{"compound": "Lu3PBi2", "space_group": "P-3m1", "system": "-2.25% isotropic strain within the (0001) plane", "method": "hybrid DFT (HSE06)", "average DOS within approximately ±0.2 eV of the Fermi level [states/eV per atom]": 0.173}
{"compound": "Ti5Co4Al", "space_group": "P4/mmm", "system": "-3% biaxial strain in (110), no Poisson relaxation", "method": "DFT-PBEsol", "mean NN distance [Å]": 2.486, "distance from aluminum to the closest atom in its first coordination shell [Å]": 2.727, "maximum first-shell Al–neighbour separation r_max [Å]": 2.831}
{"compound": "Zr3TiO8", "space_group": "I-42m", "system": "+0.8% biaxial strain in the (001) plane", "method": "hybrid DFT (HSE06)", "calculated band gap Eg [eV]": 5.13}
{"compound": "Hf3Ti2S5Se5", "space_group": "Cm", "method": "r²SCAN+D3(BJ)", "lattice parameter along the a axis [Å]": 13.70, "b [Å]": 3.612, "lattice parameter c [Å]": 13.79, "ρ [g/cc]": 5.776, "mean NN distance [Å]": 2.509, "angle β between the conventional lattice vectors a and c [°]": 91.86}